DFT results

## germanium, O–N complex (O_i–N_Ge), at the measured lattice, charge +1, atom: Ge with 1 O at 1.76 Å, 1 N at 2.04 Å and 2 Ge at 2.51 Å, 1.8 Å from the defect
PBEsol ΔSCF on r²SCAN geometries results
remark: such values missed their lab check; one k-point can split like atoms by about 0.3 eV; less sure, as charge may have moved towards the hole; it made Ge-O's shifts about four times too small
change in germanium 2p binding energy from its perfect-crystal value: 0.93 eV

## amorphous HfO2 on monolayer WSe2, Hf atom (bonded to 7 O at 1.99 to 2.26 Å; 2.2 Å into the amorphous HfO2 from the interface) in a stack
HSE06 on HSE06+D3(BJ) geometries results
remark: one small model of the interface
ground-state IAO charge of Hf: 1.57 e

## single gas-phase pair of neutral K and Bi atoms, state: lowest found, energy reference: free atoms
scalar-relativistic r²SCAN results
remark: not checked against measurements
interaction energy at a separation of 0.3 Å: 9062.4 eV
interaction energy at a separation of 0.35 Å: 6114.9 eV
interaction energy at a separation of 0.4 Å: 4236.0 eV
interaction energy at a separation of 0.45 Å: 3012.9 eV
interaction energy at a separation of 0.5 Å: 2207.2 eV
interaction energy at a separation of 0.6 Å: 1266.6 eV

## the aqueous oxidation of the Ge-Ge bond of GeH2F-GeH3 (a cluster model of germanium) by peracetic acid, 3 further explicit waters, etchant at 1 mol/L, multistep oxidation
PBE0-D3(BJ)/SMD//B3LYP-D4 results
remark: this method missed its lab check; the change with temperature is unreliable; ωB97M-V's barriers for Ge and SiGe are far above those from measured etch rates
log10(k_Eyring/s⁻¹) per bond at 80 °C with 1 mol/L etchant: -4.5